With r2SCAN+U, we obtain for GdY3V4O16 (No. 21) a volumetric mass density of 4.55 g/cm³ and a ΔE vs. competing phases of 1 meV atom⁻¹.

With r²SCAN, we obtain for L12 Zr3Al a volumetric mass density of 5.95 g/cm³, a ΔE vs. competing phases of -11 meV atom⁻¹, an atomisation energy per atom of 5.48 eV atom⁻¹ and a DOS at the Fermi level of 0.68 per eV per atom. In the lab, it shows a density of 5.971 g/cm³ (X-ray density).

With r²SCAN, we obtain for ScHf3N4 (No. 65) a volumetric mass density of 11.50 g/cm³, a ΔE vs. competing phases of 8 meV atom⁻¹, an atomisation energy per atom of 7.33 eV atom⁻¹ and a DOS at the Fermi level of 0.27 per eV per atom.

With PBEsol, we obtain for Ti4CO5 (No. 12) a volumetric mass density of 4.41 g/cm³, a ΔE vs. competing phases of 45 meV atom⁻¹ and a DOS at the Fermi level of 0.41 per eV per atom.